According to r2SCAN, the (310) surface of AgZnGaSe3 (C2221) has a surface energy of 0.35 J/m2. At the r2SCAN, of the electrons alone, at long wavelengths level, Y9AlGe3S21 (R3) shows a birefringence of 0.047 and a refractive index of 2.577.